Calculated properties

A C atom (in a molecule with no bond to the surface; bonded to 2 H and 2 C; 0.4 Å above the adsorbate-free surface's top heavy atom; one of 3 alike) of intact adsorbed HexSH on amorphous SiO2 with 4.1 OH per nm² (coverage 0.69 per nm²) was studied in r2SCAN ΔSCF on r2SCAN+rVV10 geometries (remark: its lab check passed, but had no case like this; one small patch, and a learned potential made the glass; the surface is metastable, as it has a lower form), where its core-level C 1s binding energy (from the vacuum level of the adsorbate-free surface, calibrated to one measured line) equals 289.60 eV.

Within r2SCAN on r2SCAN+rVV10 geometries, an Al atom (in AlBr2; bonded to 2 Br, and to 3 N of the surface) of the adsorbed product of the step N-H* + AlBr3 → N-AlBr2* + HBr on AlN(10-10) with one NH2 adsorbed at each top-layer Al site and one H at each top-layer N site (adsorbed at an areal density of 1.08/nm²) (remark: the product may have lower forms) is found to have a Bader charge of Al (ground state) of 2.38 e, a Bader charge of Al (with the core hole, counting its charge) of 2.42 e and an adsorbate's gain of Bader electrons with the core hole (which overstates the charge transfer) of 0.49.